When the (110) surface of Ti2MoSb in P4/mmm (7.2 Å film) is calculated with DFT (r2SCAN), the surface energy is 1.37 J m-2. We ran DFT (PBEsol) on a Ti2VSi3(010) slab in #38 (5.6 Å film) and found that its surface energy is 2.29 J m-2. We ran PET-OMAD-S (machine-learned potential) on a Hf3Ti2In(010) slab in #65 (13.2 Å film) and found that its surface energy is 2.00 J m-2. We ran DFT (r2SCAN) on a Ga3AlP2Sb2(11-20) slab in #160 (6.1 Å film) and found that its surface energy is 0.64 J m-2. When a HfNb2N(100) slab in #129 (6.5 Å film) is calculated with PET-MAD-S 1.6 (machine-learned potential), the surface energy is 2.69 J m-2. When the (11-20) surface of TaSn2 in P6222 (8.9 Å film) is calculated with hybrid DFT (HSE06) (remark: doubtful: it includes the strain energy of another functional's geometry), the surface energy is 1.22 J m-2. We ran DFT (PBEsol) on the (110) surface of Zr4Mn in I4/m (11.0 Å film) and found that its surface energy is 1.53 J m-2. When a Ta4Pt(100) slab in #87 (3.5 Å film) is calculated with PET-OMAD-S (machine-learned potential), the surface energy is 2.46 J m-2. When a Pu2Pd2In(101) slab in #127 (6.9 Å film) is calculated with PET-OMat-S (machine-learned potential) (remark: not the ground state), the surface energy is 1.04 J m-2. We ran MACE-MPA-0 (machine-learned potential) on a rutile-type SiO2(100) slab (6.3 Å film) and found that its surface energy is 0.99 J m-2. As measured, SiO2 (amorphous) has a mean surface energy of 0.259 J/m² (296 K, surface enthalpy, dried precipitated silica gel, heat of solution calorimetry). We ran r²SCAN+SOC on a HfTiN(11-20) slab in #156 (9.3 Å film) (remark: doubtful: it includes the strain energy of another functional's geometry) and found that its surface energy is 2.39 J m-2. We ran DFT (PBEsol) on the (100) surface of Zn2SnGeAs4 in I-4 (14.4 Å film) and found that its surface energy is 0.83 J m-2. We ran PET-MAD-S 1.6 (machine-learned potential) on a BaScAuSe3(010) slab in #11 (10.2 Å film) and found that its surface energy is 0.55 J m-2. We ran hybrid DFT (HSE06) on a BaSiTe3(100) slab in #2 (22.6 Å film) (remark: doubtful: it includes the strain energy of another functional's geometry) and found that its surface energy is 0.08 J m-2. We ran DFT (PBEsol) on the (100) surface of Hf8Si in I4/mmm (9.3 Å film) and found that its surface energy is 2.05 J m-2. When a Fe4ZnGa(100) slab in #12 (10.5 Å film) is calculated with HISS (remark: doubtful: it includes the strain energy of another functional's geometry), the surface energy is 1.69 J m-2. We ran SOGGA on the (001) surface of Ir2RhAl8 in Immm (11.4 Å film) (remark: doubtful: it includes the strain energy of another functional's geometry) and found that its surface energy is 2.00 J m-2. When a MgYPt2(110) slab in #123 (4.9 Å film) is calculated with DFT (PBEsol), the surface energy is 1.15 J m-2. We ran hybrid DFT (HSE06) on an In3SbTe2(100) slab in #71 (4.3 Å film) (remark: doubtful: it includes the strain energy of another functional's geometry) and found that its surface energy is 0.28 J m-2. We ran AM05 on a LaNiCuSi2(100) slab in #119 (8.2 Å film) (remark: doubtful: it includes the strain energy of another functional's geometry) and found that its surface energy is 1.76 J m-2. We ran DFT (PBEsol) on a Cs2PtH4(100) slab in #136 (12.2 Å film) and found that its surface energy is 0.18 J m-2. When the (100) surface of Ba2Cu2Cd2S5 in C2/m (13.2 Å film) is calculated with r²SCAN+SOC (remark: doubtful: it includes the strain energy of another functional's geometry), the surface energy is 0.54 J m-2. We ran DFT (PBEsol) on the (11-20) surface of Nb4B2SnGe in P-6m2 (8.2 Å film) and found that its surface energy is 2.65 J m-2. When a BeZnTe2(11-20) slab in #156 (10.3 Å film) is calculated with HSE12s (remark: doubtful: it includes the strain energy of another functional's geometry), the surface energy is 0.25 J m-2.